When Cs2Te3 (No. 36) (+2.25% shear strain between [100] and [010]) is calculated with PBE+D3(BJ), the computed bandgap energy is 0.51 eV.

We ran LDA on Na2MgZnAs2 (No. 115) (+2% biaxial strain in the (001) plane, other dimensions held) (remark: without LO-TO splitting) and found that its highest Γ-point phonon frequency is 311 cm-1.